Simulation summary

* As2PN5 [No. 8]: DFT (PBEsol) static dielectric constant 13.1
* (010) ordered GaAs0.8Sb0.2 surface [No. 8], 8.3-Å-thick slab: r2SCAN meta-GGA VBM depth below vacuum 5.14 eV
* ScB2, film, in (11-20) orientation,, ~8 Å thick: DFT (PBEsol) (remark: doubtful) DOS within ~0.2 eV of EF 0.355 states/eV per atom
* h-TiAl2: revPBE DOS within ~0.2 eV of EF 0.444 states/eV per atom
* Mn3Sn [P63/mmc], Sb substituting for Sn, 1 in 6: DFT (PBEsol) substitution energy -0.20 eV
* (10-10) In2Bi surface [No. 194], 9.5-Å-thick slab: DFT-LDA (remark: doubtful) DOS within ~0.2 eV of EF 0.555 states/eV per atom
* TiTa3C4 [Pmmm], Sc substituting for Ta (site 2 of 2), 1 in 12: r2SCAN meta-GGA (remark: doubtful) substitution energy -0.73 eV
* BiSbTe3 [No. 160], ultrathin sheet, 1-layer: PBE+D3(BJ) (remark: doubtful) electron affinity (EA) 4.21 eV